First-principles data

the reaction CH3CH2I* → CH3CHI* + H* on Ir(111) precovered with 11.6 F per nm² (1.03 nm² cell) was studied in r²SCAN+rVV10//rev-vdW-DF2 (remark: the same calculation in rev-vdW-DF2 missed its lab check on clean surfaces' barriers), where its activation energy (E_a) relative to the adsorbed reactant state equals 0.72 eV, its activation energy of the reverse reaction from the separately adsorbed products equals 0.98 eV and its coverage-induced shift of the transition-state energy from its clean-surface value, both relative to the gas phase equals -1.36 eV. NH* → H* + N* on the Si-terminated HfSi(210) surface (b < c < a setting) was studied in r²SCAN+rVV10//rev-vdW-DF2 (remark: the same calculation in rev-vdW-DF2 missed its lab check), where its activation energy (E_a) relative to the adsorbed reactant state equals 1.79 eV. Within r²SCAN+rVV10//rev-vdW-DF2, the CHNH–H bond-breaking step CHNH₂* → CHNH* + H* on Al-terminated D023-ZrAl₃(110) (remark: the same calculation in rev-vdW-DF2 missed its lab check) is found to have an activation energy (E_a) relative to the adsorbed reactant state of 1.05 eV. Within optB88-vdW//rev-vdW-DF2, CHCCHCHO(a) → CHCCHCO(a) + H(a) on the Rh(100) facet (remark: the same calculation in rev-vdW-DF2 missed its lab check) is found to have an activation energy (E_a) relative to the adsorbed reactant state of 0.67 eV. the reaction SiH2I2* → SiHI2* + H* on Si-terminated C54-TiSi2(111) precovered with 3.9 (Cp) per nm² (cell cross-section 1.82 nm^2) was studied in RPBE//rev-vdW-DF2 (remark: an adsorbed state may be short-lived; it may split as it lands; the layer has a lower arrangement that the search missed; the layer rearranges into a higher form than its reference, and a lower one may exist; only an estimate, as no saddle converged; the reactant is unbound in this method, so this means little), where its activation energy (E_a) relative to the adsorbed reactant state equals 2.11 eV. Within r²SCAN+rVV10//rev-vdW-DF2, the dissociation of adsorbed CH₃CH₂OH into adsorbed CH₂CH₂OH and H on C₂H₅-precovered Ru(0001) (4.9 C₂H₅ per nm²) (cell cross-section 1.02 nm^2) (remark: the same calculation in rev-vdW-DF2 missed its lab check on clean surfaces' barriers; the layer has a lower arrangement that the search missed; the search may have missed a lower arrangement of the layer) is found to have an activation energy (E_a) relative to the adsorbed reactant state of 0.88 eV, an activation energy of the reverse reaction from the separately adsorbed products of 0.80 eV, a transition-state energy referenced to the vapor-phase reactant of 0.08 eV and a coverage-induced shift of the transition-state energy from its clean-surface value, both relative to the gas phase of 0.53 eV. the reaction AlH3(N(CH3)3)* → AlH2(N(CH3)3)* + H* on Al-terminated θ-CuAl2(001) precovered with 2.2 hfac per nm² (1.83 nm² cell, hfac: hexafluoroacetylacetonate) was studied in optB88-vdW//rev-vdW-DF2 (remark: the same calculation in rev-vdW-DF2 missed its lab check on clean surfaces' barriers; the surface itself rearranges; the layer rearranges into a lower form than its reference; the layer has a lower arrangement that the search missed; counts from the reactant's rearranged layer; the top may be too high, as its layer is in a higher form than the reactant's; the search may have missed a lower arrangement of the layer), where its activation energy (E_a) relative to the adsorbed reactant state equals 0.51 eV. AlH₂I* → AlH₂* + I* on the Al-terminated NiAl(100) surface was studied in rev-vdW-DF2 (remark: this method missed its lab check), where its activation energy (E_a) relative to the adsorbed reactant state equals 0.05 eV and its transition-state energy referenced to the vapor-phase reactant equals -2.80 eV.